Bi4Sb2SeTe8 (space group No. 8), isolated sheet, 2L by r2SCAN+D3(BJ) (remark: doubtful) -> electron affinity χ 4.5 eV
Mg2CdS2Se (space group No. 36), (100) facet, 18.5-Å-thick slab by DFT-r2SCAN -> electron affinity χ 3.4 eV
Al2Se3 (space group Imm2), (110) surface, 7.3 Å film by DFT-PBEsol -> electron affinity χ 3.9 eV
Ca2Nb2O7 (space group No. 12), (110) facet, 16.4-Å-thick slab by vdW-DF3-opt1 -> electron affinity χ 3.0 eV
CaAuBiSe3 (space group No. 11), (001) facet, 9.5-Å-thick slab by SCAN+rVV10 -> electron affinity χ 4.7 eV
In4Se3S (space group No. 6), isolated sheet, 2L by r2SCAN+rVV10 (remark: doubtful) -> electron affinity χ 4.5 eV
LaSeCl (space group Pnma), (100) surface, 18.8 Å film by r2SCAN+SOC -> electron affinity χ 4.4 eV
Zn2Ge3O8, (100) film, about 10 Å thick (on the ordered crystal's own axes), with Mg for the outermost Zn by DFT-HSE06 -> electron affinity χ 2.0 eV
Pb3CdSnS5 (space group No. 160), (11-20) facet, 6.1-Å-thick slab by DFT-r2SCAN -> electron affinity χ 4.1 eV
HfPt3Se8 (space group No. 12), isolated sheet, 1L by r2SCAN+D3(BJ) -> electron affinity χ 4.7 eV
SrTa2O6 (space group No. 162), (11-20) facet, 10.6-Å-thick slab by DFT-HSE06 -> electron affinity χ 2.8 eV
NbCoP (space group No. 62), (010) facet, 7.1-Å-thick slab by DFT-HSE06 -> electron affinity χ 4.3 eV
SnTeS4 (space group No. 31), isolated sheet, 2L by PBEsol+D3(BJ) -> electron affinity χ 5.2 eV
CaTiO3 (space group No. 148), (10-11) facet, 17.4-Å-thick slab by DFT-PBEsol -> electron affinity χ 1.4 eV
Rb3Li2I5 (space group Immm), (010) surface, 9.1 Å film by DFT-PBEsol -> electron affinity χ 2.0 eV
CsK2Cl3 (space group No. 71), (010) facet, 13.1-Å-thick slab by HSE12 -> electron affinity χ 0.8 eV